Simulation summary

RPBE//r²SCAN+rVV10 gives the reaction OH(surface) + 1/2 F2(g) → F(surface) + 1/2 O2(g) + 1/2 H2(g) on hydroxylated MgO(111), with 13.1 bridging OH per nm², after replacing 1.1 OH per nm² by F (0.92 nm² cell) (remark: not checked against measurements) a mean ΔE_rxn from zero up to this coverage of -1.37 eV.

DD-r²SCAN predicts that Zn replacing Y in cubic Y₂O₃ (#206) (Y site type: 6 × O at mean 2.28 Å, spin polarization 0 μB at q = -1 and 1 μB at q = -2) (remark: it has rearranged away from the named sites; one charge is never the lowest (negative U); one vibration describes it poorly; such barriers missed their lab check, and real ones can be far lower) has a classical electron capture barrier at charge -1 from the configuration coordinate diagram of 0.29 eV.

r²SCAN predicts that S replacing O in ordered Hf₀.₅Zr₀.₅O₂ (#7) (O site, 2 Hf + 1 Zr neighbours at a mean 2.11 Å, net moment 0 μB at charge +2 and 1 μB at charge +1, metastable form at charge +1) (remark: one charge is never the lowest (negative U); this method missed its lab check) has a (2+/+) thermodynamic transition level above the valence band edge of 1.42 eV and a (2+/+) thermodynamic transition level below the conduction band edge of 3.05 eV.

r²SCAN-D4/SMD//B3LYP-D4 predicts that the aqueous cleavage of the Si-Sb bond of SiH2(OH)-SbH2 (a cluster model of antimony-doped silicon) by HF2⁻ with NH4⁺ (explicit solvation by 3 extra waters, 1 molar etchant in preassociated form, associative channel) (remark: this method missed its lab check; the change with temperature is unreliable) has a log10 of the reaction rate per bond in 1/s from the Eyring equation at 80 °C with the preassociated etchant complex at 1 M of 4.6.

rev-vdW-DF2 predicts that the band of the symmetric B-H stretch of BH2 bonded to Si (one mode per cell) at the reacting site after the step BH3(g) → BH2* + H* (at the two atoms of one dimer (bare Si and bare Si)) on bare Si₀.₂₅Ge₀.₇₅(001)-2×1 (cell area 2.5 nm²) (remark: the product may have lower forms) has a harmonic wavenumber of 2496 cm-1.

r²SCAN+rVV10 predicts that the band of the Al-O stretch of O bonded to three Al and Hf (mixed with the Hf-O stretch of O bonded to Al and Hf; symmetric Hf-O stretch of O bonded to three Al and Hf; one mode per cell) at the reacting site after the step HfCl3* → HfCl2* + Cl* (earlier: HfCl4 dissociates at its bond to Cl) on (0001)-oriented α-Al₂O₃ with a bare surface (cell area 1.4 nm²) (remark: not checked against measurements; other bonds also changed, which the equation doesn't show; the product may have lower forms) has an out-of-plane IR intensity per cell of 23 km/mol.

HSE gives Br replacing As in cubic BAs (#216) (atoms exchanged with reservoirs of the pure elements) (remark: not checked against measurements) a most stable charge state with the Fermi level at midgap of 1 e, a formation energy (charge +2, Fermi level at VBM) of 3.42 eV and a formation energy (charge +1, Fermi level at VBM) of 4.05 eV.

r²SCAN on r²SCAN+rVV10 geometries gives the reaction Mg-O + H2 → Mg-H + H-O of one molecule with one Mg-O bond in amorphous MgSiO3 (at one 1.99 Å bond picked as typical, with the attacked Mg bonded to 5 O, and the leaving O to 1 Si and 2 Mg at angles of 121° and 145° to the bond) (remark: not checked against measurements; a learned potential made the glass; the search is unsure in glasses with a metal) an energy of the molecular precursor state relative to the gas-phase molecule plus the empty glass of 0.32 eV.

r²SCAN predicts that the complex formed by C replacing Si and C replacing Si in beta-Si₃N₄ (spin state with total moment 1 μB for defect charge +1 and 0 μB for defect charge 0, metastable form of the defect at charge +1) (remark: the pair isn't bound at some charges; such values missed their lab check) has a 1D effective phonon energy ħΩ, charge +1, +1/0 CCD of 54 meV, a Franck–Condon relaxation energy in charge state 0 after a vertical transition from charge state +1 of 0.77 eV, a S (q = 0, from the q = +1 geometry) of 11, a 1D effective phonon energy ħΩ, charge 0, +1/0 CCD of 63 meV and a free-to-bound emission linewidth at 0 K (electron capture in charge state +1) of 0.61 eV.

ωB97X-D3(BJ) gives the transition state of the gas-phase abstraction Ru(MeCp)2 + CH3 → Ru(cyclo[C(CH2)CHCHCHCH])(MeCp) + CH4 (along the doublet reaction coordinate) a breaking carbon–hydrogen bond distance of 1.29 angstrom, a MBO(C–H) for the breaking bond of 0.56, a bond-forming C···H distance of 1.41 angstrom and a Mayer's bond order for the nascent carbon-hydrogen bond of 0.49.

r²SCAN+rVV10//rev-vdW-DF2 gives the reaction RuF₅* + AlH₂* → RuF₄* + AlH₂F* on the Al/Ru-terminated RuAl(110) surface (remark: the same calculation in rev-vdW-DF2 missed its lab check; the saddle has no imaginary mode on a rigid slab; a lower minimum lies just before the saddle; the slab's lower magnetic state isn't used; the top lies below the separated reactants or products) an energy barrier measured from the isolated adsorbed reactants of -0.13 eV.

PBEsol ΔSCF on r²SCAN+rVV10 geometries gives a surface Si atom (bonded to 3 Ge, and to F of the adsorbate; 0.5 Å below the adsorbate-free surface's top heavy atom) beside reacted BF3 (split into BF2 (on Ge) and F (on Si)) on uncovered (100) face of Si₀.₅Ge₀.₅, reconstructed into asymmetric dimers with primitive (2×2) periodicity (θ = 0.82 nm⁻²) (remark: its lab check passed, but had no case like this; one random arrangement of the alloy; other products may be lower) a Si 2p3/2 binding energy (referenced to the vacuum level of the adsorbate-free surface, calibrated to one measured line) of 105.26 eV and a Si 2p3/2 binding energy shift relative to the substrate peak of 0.97 eV.

G0W0@ωB97X-D3(BJ)//ωB97X-D3(BJ) gives gaseous WO2 (name: tungsten dioxide) (remark: not checked against measurements; spin-contaminated) a binding energy of the occupied level numbered 1 from the HOMO, degenerate sets counted once of 8.9 eV, a binding energy of the occupied level numbered 2 from the HOMO, degenerate sets counted once of 11.8 eV, a binding energy of the occupied level numbered 3 from the HOMO, degenerate sets counted once of 13.2 eV, a binding energy of the occupied level numbered 4 from the HOMO, degenerate sets counted once of 13.7 eV, a binding energy of the occupied level numbered 5 from the HOMO, degenerate sets counted once of 14.4 eV and a binding energy of the occupied level numbered 6 from the HOMO, degenerate sets counted once of 14.8 eV.

G0W0@ωB97X-D3(BJ)//ωB97X-D3(BJ) gives gaseous Zr(OMe)4(NHMe2) (name: (dimethylamine)tetramethoxozirconium) (remark: not checked against measurements) a binding energy of the occupied level numbered 7 from the HOMO, degenerate sets counted once of 14.3 eV, a binding energy of the occupied level numbered 8 from the HOMO, degenerate sets counted once of 14.7 eV, a binding energy of the occupied level numbered 9 from the HOMO, degenerate sets counted once of 14.9 eV, a binding energy of the occupied level numbered 10 from the HOMO, degenerate sets counted once of 14.9 eV, a binding energy of the occupied level numbered 11 from the HOMO, degenerate sets counted once of 15.2 eV and a binding energy of the occupied level numbered 12 from the HOMO, degenerate sets counted once of 15.5 eV.

r²SCAN gives an In atom (bonded to 5 O; 3.38 Å from the defect) at interstitial H (charge +1; as a hydroxyl; nearest metals Ga at 2.4 Å, Zn at 2.5 Å, Ga at 3.2 Å, Ga at 3.3 Å and In at 3.4 Å) in amorphous InGaZnO₄ generated with a cooling rate of 270 K/ps (remark: not checked against measurements; a learned potential made the glass; without the cell's charged background, about 0.2 eV higher per unit of positive charge; with the core hole its sign may differ) an initial-state ΔBE(In 1s) vs. the In mean in the defect-free film of 0.23 eV and an In 1s binding energy shift in the initial-state approximation, relative to the same atom without the defect of 0.01 eV.

optB88-vdW//rev-vdW-DF2 gives the surface reaction HCOOH(ads) → HCOO(ads) + H(ads) on Cp-covered Ru(0001) (1.3 Cp nm⁻²) (surface cell area 1.59 nm²) (remark: not checked against measurements) an energy of reaction with all species adsorbed separately of -1.23 eV.

RPBE//r²SCAN+rVV10 predicts that the etch step COF2(g) → COF (on 1 O) + F (on 1 Ge) (COF2 breaking its C-F bond) on clean rutile-type GeO₂(110) (1.07 nm² surface cell) (remark: not checked against measurements; sensitive to the slab's thickness) has a reaction barrier measured from the adsorbed initial state of 0.69 eV, a transition-state energy relative to the separated reactants of 0.83 eV, a ΔE‡_rev of 1.37 eV and an Ea,overall (largest value of later-state energy minus earlier-state energy) of 0.83 eV.

r²SCAN molecular dynamics predicts that one impact of a neutral 75 eV Ar atom on surface obtained by adding 13.5 F atoms per nm² to pristine Si(100) with tilted dimers in p(2×2) order (normally incident, offset 0.1 Å from the centre of the widest interatomic gap at the top, straight-line path 1.44 Å from the F 0.5 Å below the top and 0.89 Å from the Si 3.5 Å below the top, Ts = 0 K, depth positive into the host from its highest atom, negative above) (remark: one trajectory, not a mean) has an E_kin of the projectile at 511.3 fs of 0.10 eV.

PBEsol ΔSCF on r²SCAN+rVV10 geometries predicts that an O atom (bonded to H and O; donating an H bond to O) of intact adsorbed H2O2 on bare monoclinic HfO2(-111) (coverage 0.76 per nm²) (remark: its lab check passed, but had no case like this; at best metastable, as a reacted form is lower; less sure, as electrons probably drifted into a level that the hole pulls down) has an O 1s binding energy (referenced to the vacuum level of the adsorbate-free surface, calibrated to one measured line) of 538.11 eV and an O 1s binding energy shift relative to the substrate peak of 2.46 eV.

RPBE//r²SCAN+rVV10 gives the etch step *SH + *SH → *S + H2S(g) (H2S forming from SH and a neighbouring SH; once the site has reacted with 2 HBr) on clean zb ZnS(110) slab (1.22 nm² surface cell) (remark: not checked against measurements; other bonds change too; the initial surface may have a lower form) an E_rxn to the separated products, best site found of 0.11 eV.

r²SCAN ΔSCF on r²SCAN+rVV10 geometries gives a C atom (bonded to 2 F, and to 2 Al of the surface) of intact adsorbed CF2 on bare Al(111) surface (θ = 0.91 nm⁻²) (remark: not checked against measurements; at best metastable, as a reacted form is lower) a XPS chemical shift of C 1s vs. C bonded to 2 F in CF₂(g) (adsorbate-free surface work function added) of -8.11 eV, a C 1s binding-energy shift excluding final-state relaxation, with the pre-adsorption surface work function added (reference: C bonded to 2 F in gas-phase CF₂) of -2.19 eV and a final-state (FS) term of the C 1s CLS (ref. C bound to 2 F in CF₂ gas, adsorbate-free surface WF added) of -5.92 eV.

GGA-PBEsol predicts that a single Nb adatom on bare TiC(100) (unreacted with the surface) (remark: the same calculation in r2SCAN+rVV10 missed its lab check; the program warned about an electronic state) has a binding energy relative to the free atom (positive = bound) of 5.43 eV.

BEEF-vdW on rev-vdW-DF2 geometries gives an ordered monolayer of the phosphonic acid C7H9O3P (R-PO(OH)2 → RPO3H* + ½ H2, R = benzyl) on clean silver (111) surface (4.63 molecules/nm², 2 per cell) (remark: this kind of calculation missed its lab check; such changes were mostly too negative) an overlayer-induced change in work function ΔW of 0.12 eV.

LDA gives Sr-doped antipolar orthorhombic Pbca Hf₀.₅Zr₀.₅O₂ with 6.25% Sr on the cation sites and 3.12% charge-compensating O vacancies on the O sites (in-plane lattice fixed to the polar phase's (001) plane at -2% biaxial strain, most stable orientation of this phase, one Hf₁₅Zr₁₅Sr₂O₆₂ special quasirandom structure) (remark: not checked against measurements) a shortest lattice parameter of the pseudocubic cell of 4.902 angstrom, an intermediate pseudo-cubic cell parameter of 5.115 angstrom and a longest pseudocubic lattice parameter of 5.231 angstrom.